{"compound": "BeB2Se4", "space_group": "Pc", "method": "r²SCAN", "E_f [eV per atom]": -0.36}
{"compound": "SbS2", "space_group": "R-3m", "method": "r²SCAN", "E_f [eV per atom]": -0.13}
{"compound": "CdCs2HgPt", "space_group": "Immm, #71", "method": "r²SCAN", "E_f [eV per atom]": -0.23}
{"compound": "Ga3Pd2Sr", "space_group": "P6/mmm, #191", "method": "r²SCAN+rVV10", "E_f [eV per atom]": -0.65}
{"compound": "KO6VW", "space_group": "Cm, #8", "method": "r²SCAN+rVV10", "E_f [eV per atom]": -2.45}
{"compound": "K2S2Se", "space_group": "Cmc21, #36", "method": "r²SCAN+rVV10", "E_f [eV per atom]": -0.97}
{"compound": "Li2O11Si5", "space_group": "C2, #5", "method": "r²SCAN+rVV10", "E_f [eV per atom]": -2.93}
{"compound": "Nb2SnTa", "space_group": "P42/mmc, #131", "method": "r²SCAN", "E_f [eV per atom]": -0.18}
{"compound": "LuTe5", "space_group": "P4/nmm", "method": "r²SCAN+rVV10", "E_f [eV per atom]": -0.58}
{"compound": "Rh7Zr11", "space_group": "P1, #1", "method": "r²SCAN", "E_f [eV per atom]": -0.62}
{"compound": "As2CuLuMg", "space_group": "P3m1, #156", "method": "HSE06", "E_f [eV per atom]": -0.93}
{"compound": "LiSn2P2", "space_group": "R-3m", "method": "r²SCAN+rVV10", "E_f [eV per atom]": -0.21}
{"compound": "AlLiMgPt", "space_group": "F-43m, #216", "method": "r²SCAN", "E_f [eV per atom]": -0.78}
{"compound": "AlB2P3O12", "space_group": "C2", "method": "r²SCAN", "E_f [eV per atom]": -2.59}
{"compound": "Se6Zn", "space_group": "C2, #5", "method": "r²SCAN+rVV10", "E_f [eV per atom]": -0.15}
{"compound": "PdPt2", "space_group": "P63/mmc", "method": "r²SCAN", "E_f [eV per atom]": -0.01}